DFT results

According to r2SCAN+rVV10, TaW7 [P4/mmm] has a total magnetic moment per atom of 0.00 μB per atom.
At the r2SCAN level, Al2Si4W3 [C2] shows a total magnetic moment per atom of 0.00 μB per atom.
According to r2SCAN+rVV10, behierite (tantalum borate) has a total magnetic moment per atom of 0.00 μB per atom.
According to r2SCAN+rVV10, GeNi3S [Pnma] (remark: the magnetic order is undecided) has a total magnetic moment per atom of 0.07 μB per atom.
According to HSE06+D3, HfSnTe4 [Cmc2_1] has a total magnetic moment per atom of 0.00 μB per atom.
According to r2SCAN+rVV10, AgHg2InTe4 [I-42m] has a total magnetic moment per atom of 0.00 μB per atom.
At the r2SCAN level, MgSnO3 [R3c] shows a total magnetic moment per atom of 0.00 μB per atom.
At the r2SCAN level, CsNaGa2H8 [R-3] shows a total magnetic moment per atom of 0.00 μB per atom.
At the r2SCAN level, CNTa6 [P-31c] shows a total magnetic moment per atom of 0.00 μB per atom.
At the r2SCAN level, CSe2Ti6 [C2/m] shows a total magnetic moment per atom of 0.00 μB per atom.
At the r2SCAN level, antiperovskite Er3TlC [Pm-3m] (remark: 4f moments left out) shows a total magnetic moment per atom of 0.00 μB per atom.
According to r2SCAN, Ca3IrSi3 [Imm2] has a total magnetic moment per atom of 0.00 μB per atom.
At the r2SCAN+rVV10 level, Li5TaO5 [C2/m] shows a total magnetic moment per atom of 0.00 μB per atom.
According to r2SCAN+rVV10, CuNb2Si2 [Immm] has a total magnetic moment per atom of 0.00 μB per atom.
At the r2SCAN+rVV10 level, orthorhombic lead monoxide shows a total magnetic moment per atom of 0.00 μB per atom.
According to r2SCAN, pyrochlore Ho2O7Pt2 (remark: 4f moments left out) has a total magnetic moment per atom of 0.00 μB per atom.
At the LDA level, D023-Ga3Zr [I4/mmm] shows a total magnetic moment per atom of 0.00 μB per atom.
At the r2SCAN level, Ti5P3 [Pnma] shows a total magnetic moment per atom of 0.00 μB per atom.
According to r2SCAN+rVV10, LiCrBr4 [P2/m] (remark: the magnetic order is undecided) has a total magnetic moment per atom of 0.50 μB per atom.
According to r2SCAN, AgIn2Mg [P4/mmm] has a total magnetic moment per atom of 0.00 μB per atom.
At the r2SCANh level, Ti2SnO6 [P-31m] shows a total magnetic moment per atom of 0.00 μB per atom.
At the r2SCAN level, CaSiZn [P6_3/mmc] shows a total magnetic moment per atom of 0.00 μB per atom.
At the r2SCAN level, HfN2Sc [P4/mmm] shows a total magnetic moment per atom of 0.00 μB per atom.
At the HSEsol level, HgMg2Se3 [Cc] shows a total magnetic moment per atom of 0.00 μB per atom.
At the r2SCAN level, Y3MnCo8 [R-3m] shows a total magnetic moment per atom of 1.15 μB per atom.
According to r2SCAN, NaPd2Tl3 [Cmcm] has a total magnetic moment per atom of 0.00 μB per atom.
At the r2SCAN level, cubic antiperovskite BiNSr3 shows a total magnetic moment per atom of 0.00 μB per atom.
At the r2SCAN level, HfIrTi [I4mm] shows a total magnetic moment per atom of 0.00 μB per atom.
At the r2SCAN level, Ag3P2Rb3 [R-3m] shows a total magnetic moment per atom of 0.00 μB per atom.
At the r2SCAN+rVV10 level, Bi2In2Se5 [R3m] shows a total magnetic moment per atom of 0.00 μB per atom.
According to rev-vdW-DF2, paralaurionite (lead hydroxide chloride) has a total magnetic moment per atom of 0.00 μB per atom.
According to r2SCAN+U, TiV2O4 [Imma] has a total magnetic moment per atom of 0.00 μB per atom.